Q: What does rev-vdW-DF2 give for an ordered monolayer of the phosphonic acid C6H7O3P (R-PO(OH)2 → RPO3H* + H*, R = phenyl, H* on a surface anion) on bare tetragonal SrTiO3(001), TiO2-ended (2.2 molecules per nm², 2 per cell)?
A: The mean number of surface anchoring bonds is 2 per molecule and the average O(molecule)–Ti(surface) bond distance is 1.99 Å.

Q: What does rev-vdW-DF2 give for an ordered monolayer of the sulfonic acid C6H6O3S (R-SO3H → RSO3* + H*, R = phenyl, H* on a surface anion) on bare AlN(10-10) surface (3.24 molecules per nm², 1 per cell)?
A: The mean number of surface anchoring bonds is 2 per molecule and the average O(molecule)–Al(surface) bond distance is 1.88 Å.

Q: What does rev-vdW-DF2 give for an ordered monolayer of the carboxylic acid C7H6O2 (R-COOH → RCOO* + ½ H2, R = phenyl) on clean Cu(110) (3.72 molecules per nm², 1 per cell)?
A: The mean number of surface anchoring bonds is 2 per molecule and the average O(molecule)–Cu(surface) bond distance is 1.94 Å.

Task: estimate the rev-vdW-DF2 result for an ordered monolayer of the phosphonic acid C2H7O3P (R-PO(OH)2 → RPO3H* + ½ H2, R = ethyl) on bare Al(111) (4.84 molecules per nm², 1 per cell).
Answer: mean number of surface anchoring bonds 2 per molecule and average O(molecule)–Al(surface) bond distance 1.96 Å

Task: estimate the rev-vdW-DF2 result for an ordered monolayer of the carboxylic acid C8H8O2 (R-COOH → RCOO* + H*, R = benzyl, H* on a surface anion) on bare monoclinic HfO2(001) (2.53 molecules per nm², 2 per cell) (remark: includes a rearrangement of the surface).
Answer: mean number of surface anchoring bonds 2 per molecule and average O(molecule)–Hf(surface) bond distance 2.17 Å